Computed values

| compound | symmetry | system | theory | near-Fermi-level density of states (DOS, window half-width ≈ 0.4 eV) [states/eV per atom] |
|---|---|---|---|---|
| HfSnS2Te2 | P3m1 | Cl substituting for Te (site 4 of 4), 1 in 12 | r2SCAN+D3(BJ)+SOC | 0.299 |